| Formula | Space group | Functional | Result |
|---|---|---|---|
| CdPb₄SeTe₄ | Imm2, No. 44 | SevenNet-l3i5 (machine-learned potential) | shear modulus (Hill average) 18.09 GPa; Young's modulus (Hill average) 45.97 GPa; Poisson's ratio (Hill average) 0.271; longitudinal speed of sound in a polycrystal 2.775 km/s; transverse speed of sound in a polycrystal 1.556 km/s; elastic Debye temperature 159.1 K |
| Ag₆ZnGa | P6̄m2, No. 187 | PET-OMAD-S (machine-learned potential) | shear modulus (Hill average) 29.26 GPa; Young's modulus (Hill average) 80.60 GPa; elastic constant C11 154.4 GPa; elastic constant C12 94.55 GPa; elastic constant C13 79.61 GPa; elastic constant C33 170.3 GPa |